Q: What does transition-state theory on r2SCAN+rVV10 give for the reaction O-H* + CoCp2 → O-Co(C5H5)* + CpH (CoCp2 = bis(cyclopentadienyl)cobalt) at a full inhibitor layer of bis(dimethylamino)dimethylsilane (bound by SiMe2(NMe2)2 + H* → SiC4H12N* + C2H7N; 0.7 per nm²) on SiOCH, modeled as methylated amorphous SiO2 with 2.8 Si-CH3 and 1.4 OH per nm² (cell footprint 1.45 nm², gas pressure set to 10 Pa) (remark: not checked against measurements; from a constrained structure, not a true saddle; one patch of a glass that a learned potential made; the slab may have a lower form; with estimated vibrations)?
A: The Arrhenius activation energy at 250 °C, relative to the adsorbed state is 1.73 eV, the base-10 logarithm of the Arrhenius A factor for reaction from the adsorbed precursor state in s⁻¹ at 250 °C is 12.1, the common logarithm of the forward reaction rate coefficient (per second, from the adsorbed state) at 250 °C is -4.6, the log10 of the back-reaction rate constant in s⁻¹ at 250 °C is 5.9 and the log10 of the probability of reaction per gas-surface collision at 250 °C is -16.0.